DFT results

| Formula | Symmetry | System | Functional | Remark | Theoretical band gap [eV] | measured |
|---|---|---|---|---|---|---|
| tetragonal Ni₂Sc₃Mg | P4/mmm, #123 | - | TPSS | - | 0.00 | - |
| Mg4Pt3Cd | P4/mmm | - | r2SCAN-L | - | 0.00 | - |
| tetragonal SnNiRu₂Si₂ | P4/mmm, #123 | - | PBEsol | - | 0.00 | - |
| A15 triniobium germanide | - | -1.5% equibiaxial strain in (111) | WC | - | 0.00 | unstrained Nb3Ge (A15, Pm-3n): band gap 0 eV (a metal, no gap) |
| rhombohedral ZrTiCN | R3m, #160 | -1.6% [1-100] uniaxial strain | v2-sregTM | - | 0.00 | - |
| monoclinic C₄H₂N₂Se₄ | P2₁/c, #14 | at 4.5 GPa | HSE12s | - | 0.00 | - |
| monoclinic CoAuNa₂O₄ | Pm, #6 | -1% equibiaxial strain in (100) | HSE06 | - | 3.56 | - |
| rhombohedral Al₃InSb₂As₂ | R3m, #160 | (0001) in-plane biaxial strain of -2.25%, no out-of-plane cell relaxation | TPSS | - | 0.00 | - |
| Sb2S7 | P-1 | - | TASK | - | 1.62 | - |
| Bi2O2Te | I4/mmm | +0.5% uniaxial strain along [110] | HSE06 | - | 0.33 | - |
| PdPt3Si4 | Cc | - | HSE06 | - | 0.00 | - |
| orthorhombic ZnCdMg₂Te₄ | Pmm2, #25 | - | HSE06 | - | 2.33 | - |
| cubic Fe₃Nb | Pm-3m, #221 | - | r2SCAN | - | 0.00 | - |
| epsilon-iron monosilicide | P2₁3, #198 | at 12 GPa | GW (G0W0@PBE) | doubtful | 0.25 | FeSi (B20, P213) at ambient pressure: band gap 0.05 eV (at low temperature, approximate) |
| orthorhombic NbTi₂N₃ | Immm, #71 | (010) in-plane biaxial strain of -3%, no out-of-plane cell relaxation | optB88-vdW | - | 0.00 | - |
| orthorhombic AgCuF₂ | Pmma, #51 | - | r2SCAN | - | 0.00 | - |